Calculations on monoclinic Sr$_2$YNbO$_6$ (strontium yttrium niobate) [P2$_1$/c, no. 14] with r2SCAN yield an E(VB) − E(VB−1) of 0.00 eV.

With r2SCAN+rVV10, we obtain for hexagonal K$_3$Se$_2$S [P$\bar{6}$2m, no. 189] an E(VB) − E(VB−1) of 0.00 eV.

Calculations on trigonal HgSb$_4$Se$_7$ [P$\bar{3}$m1, no. 164] with r2SCAN+rVV10 yield an E(VB) − E(VB−1) of 0.29 eV.

With r2SCAN+rVV10, we obtain for monoclinic Tl$_5$ScS$_4$ [C2/m, no. 12] an E(VB) − E(VB−1) of 0.26 eV.

With r2SCAN, we obtain for Na2OsO4 [P-62m] an E(VB) − E(VB−1) of 0.00 eV.

With r2SCAN+rVV10, we obtain for monoclinic TlBeGaCl$_4$ [P2$_1$/m, no. 11] an E(VB) − E(VB−1) of 0.15 eV.

Calculations on rhombohedral TlNdTe$_2$ [R$\bar{3}$m, no. 166] with r2SCAN+rVV10 yield an E(VB) − E(VB−1) of 0.90 eV.

Calculations on rhombohedral CaIn$_2$TiO$_6$ [R3, no. 146] with r2SCAN yield an E(VB) − E(VB−1) of 0.00 eV.

With r2SCAN+rVV10, we obtain for Sr3SbBr3 [Pm-3m] an E(VB) − E(VB−1) of 0.00 eV.

Calculations on tetragonal CuHg$_2$AlSe$_4$ [I$\bar{4}$, no. 82] with r2SCAN+rVV10 yield an E(VB) − E(VB−1) of 0.00 eV.

Calculations on hexagonal dysprosium trihydroxide [P6$_3$/m, no. 176] with r2SCAN yield an E(VB) − E(VB−1) of 0.67 eV.

Calculations on monoclinic K$_3$PmY$_2$Se$_6$ [C2/m, no. 12] with r2SCAN+rVV10 yield an E(VB) − E(VB−1) of 0.00 eV.